{"compound": "AlAuSe₂", "space_group": "No. 72", "system": "Au vacancy (VAu)", "method": "HSE06", "acceptor level (0/-) above Ev [eV]": 0.07, "acceptor level (0/-) below Ec [eV]": 1.97}